A neutral Hf monovacancy ($\mathrm{V_{Hf}}$) (site 1 of 2) in SnHf$_{2}$SiO$_{8}$ (Imm2) (24-atom supercell, referenced to the pure elements) was studied in PBE (remark: doubtful: it includes the strain energy of another functional's geometry), where its E$_{form}$ equals 15.69 eV.